Computed values

According to r2SCAN+rVV10, ThLiRbS₃ in Cmcm has a computed minimum vertical band gap in the presence of SOC of 3.24 eV.
According to r2SCAN+rVV10, AlGaNa₂Te₄ in I4̄ has a computed minimum vertical band gap in the presence of SOC of 2.18 eV.